compound, system, theory, remark, number of broken back bonds in the cell
"GaN(0001), with NH2 on three in four of the top Ga atoms and NH3 on the rest, after replacing 2.9 NH2 per nm² by Br", 1.05 nm² cell, r2SCAN+rVV10, "a rebuilt layer, which a real surface needn't reach; the polar slab has an unscreened field", 3
"α-quartz SiO2(0001) with 9.7 F per nm², after adsorbing 2.8 HF per nm²", 1.44 nm² cell, r2SCAN+rVV10, "a rebuilt layer, which a real surface needn't reach", 3
"Ge(110), with one H on each top Ge atom, after adsorbing 4.4 HF per nm²", 1.36 nm² cell, r2SCAN+rVV10, "a rebuilt layer, which a real surface needn't reach", 9
"O/Si₀.₅Ge₀.₅(100)-p(2×2) (buckled dimers) at 0.8 O nm⁻², from the clean surface", 1.23 nm² supercell, r2SCAN+rVV10, "a rebuilt layer, which a real surface needn't reach; one random arrangement of the alloy", 1
"H-passivated 4H-SiC(000-1), one H on each outermost C, after 6.1 O per nm² have been taken up", 0.98 nm² supercell, r2SCAN+rVV10, "a rebuilt layer, which a real surface needn't reach; on the hexagonally stacked one of this polytype's two terraces; this coverage is unstable against its neighbours, or a lower structure was missed", 7
"initially bare tetragonal SrTiO3(001), SrO-ended, after adsorbing 7.4 HBr per nm²", 1.21 nm² cell, r2SCAN+rVV10, "a rebuilt layer, which a real surface needn't reach", 18
"a rearranged form of amorphous HfO2 with F, after adsorbing 6.7 HF per nm²", 1.20 nm² cell, r2SCAN+rVV10, "a rebuilt layer, which a real surface needn't reach; one patch of a glass that a learned potential made", 11
"HCl/α-MoO₃(010) adsorption system (3.1 molecules nm⁻², initially clean surface)", 1.29 nm² supercell, r2SCAN+rVV10, "a rebuilt layer, which a real surface needn't reach; the slab may be too thin", 4